- clean NiSi(010) (Pnma setting, b the shortest axis), C atom (in C6H7; bonded to 3 H and C) of reacted Pt(MeCp)Me3 (split into C2H6Pt (on Ni and Si), C6H7 (on Ni and Si) and CH3 (on Si)), θ = 0.89 nm⁻²: PBEsol ΔSCF on r2SCAN+rVV10 geometries (remark: not checked against measurements; the thin slab distorts; the surface is metastable, as it has a lower form; other products may be lower) core-level C 1s binding-energy shift (relative to C bonded to 3 H and C in gaseous Pt(MeCp)Me3, after adding the adsorbate-free surface's work function) -1.17 eV
- ordered Hf₀.₅Zr₀.₅O₂ in No. 7, Zn(Hf), overall spin moment 0 μB when the defect charge is 0, 1 μB when it is -1: HSE06 hybrid DFT (remark: one charge is never the lowest (negative U); from an extrapolated curve; such values missed their lab check) energy released on relaxing charge state 0 from the equilibrium geometry of charge state -1 to its own 2.85 eV, energy released on relaxing charge state -1 from the equilibrium geometry of charge state 0 to its own 4.34 eV
- niobium carbide in No. 225, Clᵢ, minimum-energy configuration, Cl_C plus kicked-out C, Cl coordination 6 Nb + 6 C, off-lattice host C: r2SCAN meta-GGA d_min(Cl-Nb) 2.45 angstrom, d_min(Cl-C) 2.52 angstrom, distance from Cl to the nearest ideal C lattice site (vacant) 0.22 angstrom
- HfSiO4 in I41/amd, B on Si's site next to a vacancy of O, charge +1, Cs symmetry, local vibrational mode: the 2nd highest of 3: PBEsol at r2SCAN's lattice (remark: its lab check passed, but had no case like this; may lie within the host's longitudinal optical band) harmonic wavenumber ν̃ 1153 cm-1